Simulation summary

| crystal | system | theory | remark | result |
|---|---|---|---|---|
| pair of neutral Ni and Sn atoms in vacuum | lowest electronic state found, unrestricted calculation | scalar-relativistic r2SCAN | - | net number of unpaired spins at a separation of 1.3 Å 2; net number of unpaired spins at a separation of 1.4 Å 2; net number of unpaired spins at a separation of 1.5 Å 0.00; net number of unpaired spins at a separation of 1.6 Å 0.00; net number of unpaired spins at a separation of 1.8 Å 0.00; net number of unpaired spins at a separation of 2 Å 0.00 |
| pair of neutral Li and Zn atoms in vacuum | lowest electronic state found, unrestricted calculation | scalar-relativistic r2SCAN | - | net number of unpaired spins at a separation of 0.7 Å 1; net number of unpaired spins at a separation of 0.8 Å 1; net number of unpaired spins at a separation of 0.9 Å 1; net number of unpaired spins at a separation of 1 Å 1; net number of unpaired spins at a separation of 1.1 Å 1; net number of unpaired spins at a separation of 1.2 Å 1 |
| an isolated pair of neutral Na and As atoms | lowest electronic state found, spin-unrestricted | scalar-relativistic r2SCAN | - | net number of unpaired spins at a separation of 0.5 Å 0.00; net number of unpaired spins at a separation of 0.7 Å 0.00; net number of unpaired spins at a separation of 0.8 Å 0.00; net number of unpaired spins at a separation of 0.9 Å 0.00; net number of unpaired spins at a separation of 1 Å 0.00; net number of unpaired spins at a separation of 1.1 Å 0.00 |
| pair of neutral Si and Ge atoms in vacuum | lowest electronic state found, unrestricted calculation | scalar-relativistic CCSD(T) | unlike r2SCAN's | net number of unpaired spins at a separation of 0.4 Å 0.00; net number of unpaired spins at a separation of 1.8 Å 0.00 |